vapor-phase protolysis SiH2(N(CH3)2)(OH) + H2O → SiH(N(CH3)2)(OH)2 + H2 / r2SCAN-D4//ωB97X-D3(BJ) / reaction enthalpy at 298 K: -113.8 kJ/mol